Pd3Ru3GeSi2 (P-6, #174)
functional: GGA-PBEsol
volume: 14.0 Å³ per atom

Sr2HfMnO6 (P4/mmm, #123), under 5 GPa
functional: GGA-PBEsol
remark: not the ground state; doubtful
density of states within about 0.2 eV of the Fermi level: 0.125 states/eV per atom
spin polarisation near the Fermi level: 95.73 %

NaLaZr2O6 (P4/mmm, #123)
functional: PBE0@PBE
calculated band gap: 5.71 eV

ZrSeTe, nanosheet
functional: PW91
calculated smallest direct gap: 0.738 eV

Hf9Mn6CoIn14 (Fm-3m)
functional: GGA-PBE
lattice constant a: 13.40 Å

ordered AlP0.5As0.5 (R3m, #160)
functional: GGA-PBE
mean electron effective mass: 0.33 electron masses

MoW2 (Fmmm, #69)
functional: GGA-PBE
density of states within about 0.2 eV of the Fermi level: 0.486 states/eV per atom

Ga4SeS3 (P3m1)
functional: GW (G₀W₀@PBEsol)
calculated band gap: 2.19 eV